| compound | symmetry | system | theory | remark | formation energy [eV] |
|---|---|---|---|---|---|
| Mg₁₄NiSn | P6̄m2 | neutral interstitial B, 32-atom supercell, elemental reference states | rMS-RPBEl | doubtful: it includes the strain energy of another functional's geometry | 1.09 |